{"formula": "CoIn3", "sg": "P42/mnm", "xc": "r²SCAN", "E_form [eV per atom]": -0.01}
{"formula": "lead sulfite (PbSO3)", "sg": "P21/m", "xc": "HSE06", "calculated min. direct gap [eV]": 4.36, "density ρ [g/cm3]": 6.36, "formation energy with respect to competing phases [meV per atom]": 120, "observed": "density 6.456 g/cm³ (scotlandite, calculated from X-ray cell)"}